Simulation summary

Na₃O₄V (space group Pmn2₁) | r2SCAN meta-GGA | net spin moment: 0.00 μB/atom
Cd₄Se₅Zn (space group I4̄) | r2SCAN meta-GGA | net spin moment: 0.00 μB/atom
Bi₂InNbO₇ (space group Imma) | HSE06 hybrid DFT | net spin moment: 0.00 μB/atom
MnN₃₆W₁₈Zn₁₇ (space group P3̄m1) | r2SCAN meta-GGA (remark: the magnetic order is undecided) | net spin moment: 0.07 μB/atom